DFT results

DFT (PBEsol) run on NaK2I3 in Immm, orthorhombic finished: computed maximum gap around the Fermi energy = 3.675 eV, computed energy gap between occupied and unoccupied states = 3.675 eV
BLYP run on Al2In2P3As in Fmm2, orthorhombic, tellurium-on-arsenic substitution (Te_As), 1 in every 4 substituted finished: computed maximum gap around the Fermi energy = 1.257 eV, computed energy gap between occupied and unoccupied states = 0.000 eV
HSE06 hybrid DFT run on InAl4BAs6 in P3m1, Ti substituting for In, 1 in 4 (remark: doubtful) finished: computed maximum gap around the Fermi energy = 0.724 eV
TASK run on HfS2Br2, sheet finished: computed maximum gap around the Fermi energy = 2.558 eV, computed energy gap between occupied and unoccupied states = 2.558 eV
HSE06 hybrid DFT run on ZnO in F-43m, Ge substituting for Zn, 1 in 16 finished: computed maximum gap around the Fermi energy = 1.690 eV, computed energy gap between occupied and unoccupied states = 0.749 eV; vs measured: undoped ZnO (zinc blende, F-43m): band gap = 3.27 eV
HSE06 hybrid DFT run on Zn4Cd2STe5 in P1, triclinic, aluminum-on-zinc substitution (Al_Zn) (site 2 of 4), 1 in every 8 substituted finished: computed maximum gap around the Fermi energy = 1.546 eV, computed energy gap between occupied and unoccupied states = 0.000 eV
HSE06 hybrid DFT run on Cu3CaO4 in Cmmm, orthorhombic, sulfur-on-oxygen substitution (S_O), doped with 12.5% sulfur (remark: doubtful: a hybrid seldom loses a moment, so this one has probably kept a false state from its start) finished: computed maximum gap around the Fermi energy = 1.839 eV, computed energy gap between occupied and unoccupied states = 1.839 eV, M_tot per cell = 0.000 μB, largest atomic spin magnetic moment = 0.672 μB
HSE06 hybrid DFT run on Cr3KO8 in P-1, triclinic finished: computed maximum gap around the Fermi energy = 2.908 eV, computed energy gap between occupied and unoccupied states = 2.908 eV, largest atomic spin magnetic moment = 2.526 μB
N12-SX run on AgC4N3 (silver tricyanomethanide) in Cm, monoclinic finished: computed maximum gap around the Fermi energy = 4.648 eV, computed energy gap between occupied and unoccupied states = 4.648 eV
DFT (PBEsol) run on BiSrAsO5 in P-1, triclinic, neutral arsenic vacancy defect (Vac_As), calculated in a cell of 32 atoms (remark: doubtful) finished: computed maximum gap around the Fermi energy = 2.023 eV
mBJ run on perovskite lanthanum indate, rhenium-on-indium substitution (Re_In), doped with 25% rhenium finished: computed maximum gap around the Fermi energy = 2.121 eV, computed energy gap between occupied and unoccupied states = 1.006 eV
HSE06 hybrid DFT run on Cd2SPo in I-42d, tetragonal finished: computed maximum gap around the Fermi energy = 0.736 eV, computed energy gap between occupied and unoccupied states = 0.736 eV